DFT results

wurtzite BeTe in P63mc / r2SCAN (remark: signs depend on the cell's orientation) / electrons' part of the Pockels coefficient (r33) -1.27 pm/V / electrons' part of the Pockels coefficient (r13) 0.22 pm/V / electrons' part of the Pockels coefficient (r51) 0.22 pm/V
MgBeS2 in Cm / r2SCAN (remark: signs depend on the cell's orientation) / electrons' part of the Pockels coefficient (r42) 0.17 pm/V / electrons' part of the Pockels coefficient (r23) 0.17 pm/V
MgAl4S7 in Pmn21 / r2SCAN (remark: signs depend on the cell's orientation) / electrons' part of the Pockels coefficient (r23) -0.37 pm/V / electrons' part of the Pockels coefficient (r33) -0.06 pm/V / electrons' part of the Pockels coefficient (r13) -1.02 pm/V / electrons' part of the Pockels coefficient (r51) -1.09 pm/V / electrons' part of the Pockels coefficient (r42) -0.38 pm/V
HfTi2Pd4Sb4 in I-42m / r2SCAN (remark: signs depend on the cell's orientation) / electrons' part of the Pockels coefficient (r41) 0.56 pm/V / electrons' part of the Pockels coefficient (r63) 0.55 pm/V
GaSi3C3N in Pm / r2SCAN (remark: signs depend on the cell's orientation) / electrons' part of the Pockels coefficient (r62) 0.53 pm/V / electrons' part of the Pockels coefficient (r53) 0.51 pm/V / electrons' part of the Pockels coefficient (r21) 0.56 pm/V / electrons' part of the Pockels coefficient (r11) -0.56 pm/V / electrons' part of the Pockels coefficient (r33) -0.15 pm/V / electrons' part of the Pockels coefficient (r31) 0.54 pm/V
Al4CON2 in I-42m / r2SCAN (remark: signs depend on the cell's orientation) / electrons' part of the Pockels coefficient (r41) 0.09 pm/V / electrons' part of the Pockels coefficient (r63) 0.09 pm/V
AlSiCN in P3m1 / r2SCAN (remark: signs depend on the cell's orientation) / electrons' part of the Pockels coefficient (r33) -0.16 pm/V
BeAl2SiN4 in I-42m / r2SCAN (remark: signs depend on the cell's orientation) / electrons' part of the Pockels coefficient (r41) 0.14 pm/V / electrons' part of the Pockels coefficient (r63) 0.14 pm/V
14H-silicon carbide / r2SCAN (remark: signs depend on the cell's orientation) / electrons' part of the Pockels coefficient (r33) -0.99 pm/V / electrons' part of the Pockels coefficient (r13) 0.55 pm/V / electrons' part of the Pockels coefficient (r51) 0.53 pm/V
chalcopyrite copper aluminum disulfide / r2SCAN (remark: signs depend on the cell's orientation) / electrons' part of the Pockels coefficient (r41) 0.55 pm/V / electrons' part of the Pockels coefficient (r63) 0.55 pm/V
ZnBe3Se4 in P-43m / r2SCAN (remark: signs depend on the cell's orientation) / electrons' part of the Pockels coefficient (r41) -0.76 pm/V
Mg2SeS in I-42d / r2SCAN (remark: signs depend on the cell's orientation) / electrons' part of the Pockels coefficient (r41) 0.58 pm/V / electrons' part of the Pockels coefficient (r63) 0.58 pm/V